DFT results

2H-aluminum nitride, complex formed by an Y substitutional on Al and a H interstitial defect, charge +1, Cs symmetry, local vibrational mode: the highest of 4, mainly a stretch of N-H by HSE06 at r²SCAN's lattice => ω_harm 3382 cm^-1
bare Ru(0001) surface, band of the antisymmetric Ru-C stretch of CH bonded to two C and two Ru (mixed with the antisymmetric Ru-C stretch of CH bonded to two C and Ru; one mode per cell) at the reacting site after the step RuCp2 → C10H9Ru* + H* (RuCp2 dissociates at a C-H bond of a ring), slab model with a cell area of 1.0 nm² by rev-vdW-DF2 (remark: such values missed their lab check in r2SCAN+rVV10; the product may have lower forms) => harmonic vibrational wavenumber ν̃ 438 cm^-1